DFT results

iridium palladium germanide IrPdGe (Pnma, No. 62) / r²SCAN, intrinsic part, bands filled at 300 K / r2SCAN SHC: 320 ħ/e S/cm
W-Pd compound WPd2 (Immm, No. 71) / r²SCAN, intrinsic part, bands filled at 300 K / r2SCAN SHC: -177 ħ/e S/cm / unconventional spin Hall conductivity (r²SCAN, spin polarisation along the spin flow): 124 ħ/e S/cm
PtSbSe (P213, No. 198) / r²SCAN, intrinsic part, bands filled at 300 K / r2SCAN SHC: -218 ħ/e S/cm / unconventional spin Hall conductivity (r²SCAN, spin polarisation along the spin flow): 197 ħ/e S/cm
iridium palladium germanide Ir4Pd4Ge (I4/mmm, No. 139) / r²SCAN, intrinsic part, bands filled at 300 K / r2SCAN SHC: 977 ħ/e S/cm / unconventional spin Hall conductivity (r²SCAN, spin polarisation along the spin flow): 668 ħ/e S/cm
protactinium germanide Pa3Ge2 (P4/mbm, No. 127) / r²SCAN, intrinsic part, bands filled at 300 K / r2SCAN SHC: 15 ħ/e S/cm / unconventional spin Hall conductivity (r²SCAN, spin polarisation along the spin flow): 139 ħ/e S/cm
W-Re compound WRe2 (P63/mmc, No. 194) / r²SCAN, intrinsic part, bands filled at 300 K / r2SCAN SHC: -640 ħ/e S/cm / unconventional spin Hall conductivity (r²SCAN, spin polarisation along the spin flow): 77 ħ/e S/cm
WIrGe3 (P-4c2) / r²SCAN, intrinsic part, bands filled at 300 K (remark: without its moments) / r2SCAN SHC: 67 ħ/e S/cm / unconventional spin Hall conductivity (r²SCAN, spin polarisation along the spin flow): 78 ħ/e S/cm
K-Au-Tl compound KAu2Tl (Pmma, No. 51) / r²SCAN, intrinsic part, bands filled at 300 K / r2SCAN SHC: 108 ħ/e S/cm / unconventional spin Hall conductivity (r²SCAN, spin polarisation along the spin flow): 217 ħ/e S/cm
TaW (P4/nmm) / r²SCAN, intrinsic part, bands filled at 300 K / r2SCAN SHC: -300 ħ/e S/cm / unconventional spin Hall conductivity (r²SCAN, spin polarisation along the spin flow): 153 ħ/e S/cm
Hf5N4 (I4/m) / r²SCAN, intrinsic part, bands filled at 300 K / r2SCAN SHC: -518 ħ/e S/cm / unconventional spin Hall conductivity (r²SCAN, spin polarisation along the spin flow): 219 ħ/e S/cm
K-Pt-Bi compound KPtBi (P213, No. 198) / r²SCAN, intrinsic part, bands filled at 300 K / r2SCAN SHC: 278 ħ/e S/cm / unconventional spin Hall conductivity (r²SCAN, spin polarisation along the spin flow): 32 ħ/e S/cm
tantalum sulfide Ta2S (P63/mmc, No. 194) / r²SCAN, intrinsic part, bands filled at 300 K / r2SCAN SHC: -467 ħ/e S/cm / unconventional spin Hall conductivity (r²SCAN, spin polarisation along the spin flow): 45 ħ/e S/cm
tantalum molybdenum nitride Ta3Mo3N4 (P4mm, No. 99) / r²SCAN, intrinsic part, bands filled at 300 K / r2SCAN SHC: 47 ħ/e S/cm
Pt3Tl2Sb (P6/mmm) / r²SCAN, intrinsic part, bands filled at 300 K / r2SCAN SHC: 918 ħ/e S/cm / unconventional spin Hall conductivity (r²SCAN, spin polarisation along the spin flow): 229 ħ/e S/cm
Li-Pa-Os-Sn compound LiPa2Os4Sn (P4/mmm, No. 123) / r²SCAN, intrinsic part, bands filled at 300 K / r2SCAN SHC: 293 ħ/e S/cm / unconventional spin Hall conductivity (r²SCAN, spin polarisation along the spin flow): 6 ħ/e S/cm
tungsten molybdenum iridium boride WMoIrB2 (Imm2, No. 44) / r²SCAN, intrinsic part, bands filled at 300 K / r2SCAN SHC: 22 ħ/e S/cm / unconventional spin Hall conductivity (r²SCAN, spin polarisation along the spin flow): 267 ħ/e S/cm
SrBiSb (Cmmm) / r²SCAN, intrinsic part, bands filled at 300 K / r2SCAN SHC: 197 ħ/e S/cm / unconventional spin Hall conductivity (r²SCAN, spin polarisation along the spin flow): 246 ħ/e S/cm
Ba-Au compound BaAu5 (P6/mmm, No. 191) / r²SCAN, intrinsic part, bands filled at 300 K / r2SCAN SHC: 491 ħ/e S/cm / unconventional spin Hall conductivity (r²SCAN, spin polarisation along the spin flow): 27 ħ/e S/cm
Ta2Se (C2/m) / r²SCAN, intrinsic part, bands filled at 300 K / r2SCAN SHC: -1070 ħ/e S/cm / unconventional spin Hall conductivity (r²SCAN, spin polarisation along the spin flow): 447 ħ/e S/cm
iridium tungsten oxide Ir2WO6 (P42/mnm, No. 136) / r²SCAN, intrinsic part, bands filled at 300 K / r2SCAN SHC: -16 ħ/e S/cm / unconventional spin Hall conductivity (r²SCAN, spin polarisation along the spin flow): 1 ħ/e S/cm
Mg2Ir3Sb (P-3m1) / r²SCAN, intrinsic part, bands filled at 300 K / r2SCAN SHC: 353 ħ/e S/cm / unconventional spin Hall conductivity (r²SCAN, spin polarisation along the spin flow): 48 ħ/e S/cm
Ca-Tl compound CaTl2 (P63/mmc, No. 194) / r²SCAN, intrinsic part, bands filled at 300 K / r2SCAN SHC: 301 ħ/e S/cm / unconventional spin Hall conductivity (r²SCAN, spin polarisation along the spin flow): 213 ħ/e S/cm
Hf-Ta-Re compound Hf2TaRe3 (P4332, No. 212) / r²SCAN, intrinsic part, bands filled at 300 K / r2SCAN SHC: -606 ħ/e S/cm / unconventional spin Hall conductivity (r²SCAN, spin polarisation along the spin flow): 0 ħ/e S/cm
ThBiSb (I4/mmm) / r²SCAN, intrinsic part, bands filled at 300 K / r2SCAN SHC: 105 ħ/e S/cm / unconventional spin Hall conductivity (r²SCAN, spin polarisation along the spin flow): 428 ħ/e S/cm
magnesium iridium arsenide MgIrAs (C2/m, No. 12) / r²SCAN, intrinsic part, bands filled at 300 K / r2SCAN SHC: 284 ħ/e S/cm / unconventional spin Hall conductivity (r²SCAN, spin polarisation along the spin flow): 144 ħ/e S/cm
hafnium tantalum carbide HfTa5C3 (P31m, No. 157) / r²SCAN, intrinsic part, bands filled at 300 K / r2SCAN SHC: -795 ħ/e S/cm / unconventional spin Hall conductivity (r²SCAN, spin polarisation along the spin flow): 170 ħ/e S/cm
Pt-Ag compound Pt2Ag (P63/mmc, No. 194) / r²SCAN, intrinsic part, bands filled at 300 K / r2SCAN SHC: 1367 ħ/e S/cm / unconventional spin Hall conductivity (r²SCAN, spin polarisation along the spin flow): 312 ħ/e S/cm
Hf2N (P-3m1) / r²SCAN, intrinsic part, bands filled at 300 K / r2SCAN SHC: -194 ħ/e S/cm / unconventional spin Hall conductivity (r²SCAN, spin polarisation along the spin flow): 67 ħ/e S/cm
BiRe2O6 (C2/c) / r²SCAN, intrinsic part, bands filled at 300 K / r2SCAN SHC: -19 ħ/e S/cm / unconventional spin Hall conductivity (r²SCAN, spin polarisation along the spin flow): 241 ħ/e S/cm
lead niobium oxide PbNb4O6 (P4/mmm, No. 123) / r²SCAN, intrinsic part, bands filled at 300 K / r2SCAN SHC: -61 ħ/e S/cm / unconventional spin Hall conductivity (r²SCAN, spin polarisation along the spin flow): 52 ħ/e S/cm
NaCl-type PaC / r²SCAN, intrinsic part, bands filled at 300 K / r2SCAN SHC: -99 ħ/e S/cm / unconventional spin Hall conductivity (r²SCAN, spin polarisation along the spin flow): 0 ħ/e S/cm
Pd4Pt16As5Se11 (P1, No. 1) / r²SCAN, intrinsic part, bands filled at 300 K / r2SCAN SHC: 303 ħ/e S/cm / unconventional spin Hall conductivity (r²SCAN, spin polarisation along the spin flow): 541 ħ/e S/cm